Compound	Symmetry	Method	Result
Sn7ZnBa2	P-4m2, No. 115	DFT-r2SCAN	⟨V_Bader⟩(Ba) 30.5 Å^3; ⟨V_Bader⟩(Zn) 24.6 Å^3; ⟨V_Bader⟩(Sn) 32.6 Å^3
Sc6SiSe2S3	C2/m	DFT-r2SCAN	⟨V_Bader⟩(Sc) 11.1 Å^3; ⟨V_Bader⟩(Si) 28.8 Å^3; ⟨V_Bader⟩(Se) 28.4 Å^3; ⟨V_Bader⟩(S) 25.6 Å^3
ZnCu3Sr	Imma, No. 74	DFT-r2SCAN	⟨V_Bader⟩(Sr) 20.2 Å^3; ⟨V_Bader⟩(Cu) 18.1 Å^3; ⟨V_Bader⟩(Zn) 19.8 Å^3
Au10BaSb	Pmmm, No. 47	DFT-r2SCAN	⟨V_Bader⟩(Ba) 24.6 Å^3; ⟨V_Bader⟩(Au) 20.4 Å^3; ⟨V_Bader⟩(Sb) 27.3 Å^3
Rh6CrMo	P4/mmm, No. 123	DFT-r2SCAN	⟨V_Bader⟩(Mo) 12.4 Å^3; ⟨V_Bader⟩(Cr) 9.8 Å^3; ⟨V_Bader⟩(Rh) 14.7 Å^3
ordered W0.25Mo0.75SeS	P3m1, No. 156	r²SCAN+rVV10	⟨V_Bader⟩(W) 13.1 Å^3; ⟨V_Bader⟩(Mo) 13.2 Å^3; ⟨V_Bader⟩(Se) 23.3 Å^3; ⟨V_Bader⟩(S) 21.5 Å^3
Al2Ge2O7	C2/c, No. 15	DFT-r2SCAN	⟨V_Bader⟩(Al) 3.4 Å^3; ⟨V_Bader⟩(Ge) 7.3 Å^3; ⟨V_Bader⟩(O) 14.9 Å^3
AlInY3	Cmcm, No. 63	DFT-r2SCAN	⟨V_Bader⟩(Y) 21.5 Å^3; ⟨V_Bader⟩(In) 34.6 Å^3; ⟨V_Bader⟩(Al) 31.8 Å^3
InTiZr6	P4/mmm, No. 123	DFT-r2SCAN	⟨V_Bader⟩(Zr) 21.8 Å^3; ⟨V_Bader⟩(Ti) 18.0 Å^3; ⟨V_Bader⟩(In) 29.1 Å^3
BaCaTe2	R-3m	r²SCAN+rVV10	⟨V_Bader⟩(Ba) 28.9 Å^3; ⟨V_Bader⟩(Ca) 15.4 Å^3; ⟨V_Bader⟩(Te) 52.5 Å^3
Au3Pd4Fe	P4/mmm, No. 123	DFT-r2SCAN	⟨V_Bader⟩(Fe) 10.8 Å^3; ⟨V_Bader⟩(Pd) 15.4 Å^3; ⟨V_Bader⟩(Au) 17.5 Å^3
BaFe3C4O12	R3, No. 146	r²SCAN+U	⟨V_Bader⟩(Ba) 21.9 Å^3; ⟨V_Bader⟩(Fe) 10.0 Å^3; ⟨V_Bader⟩(C) 3.1 Å^3; ⟨V_Bader⟩(O) 13.5 Å^3
Zn6Cu5Pt	Immm, No. 71	DFT-r2SCAN	⟨V_Bader⟩(Pt) 19.3 Å^3; ⟨V_Bader⟩(Cu) 12.6 Å^3; ⟨V_Bader⟩(Zn) 11.9 Å^3
AlFeCrHf	F-43m, No. 216	DFT-r2SCAN	⟨V_Bader⟩(Hf) 14.1 Å^3; ⟨V_Bader⟩(Cr) 15.4 Å^3; ⟨V_Bader⟩(Fe) 17.9 Å^3; ⟨V_Bader⟩(Al) 11.4 Å^3
Rb4Nb2Si8O23	P-1	DFT-r2SCAN	⟨V_Bader⟩(Rb) 27.0 Å^3; ⟨V_Bader⟩(Nb) 9.1 Å^3; ⟨V_Bader⟩(Si) 2.7 Å^3; ⟨V_Bader⟩(O) 17.3 Å^3
GaRa2HP4O14	P-1, No. 2	DFT-r2SCAN	⟨V_Bader⟩(Ra) 28.2 Å^3; ⟨V_Bader⟩(Ga) 6.7 Å^3; ⟨V_Bader⟩(H) 1.1 Å^3; ⟨V_Bader⟩(P) 2.8 Å^3; ⟨V_Bader⟩(O) 15.3 Å^3